Formula  Space group  Case  Method  Substitution energy [eV]
La6RhSb2  P31m  Sn_Sb, 1 out of 6  PBEsol  0.87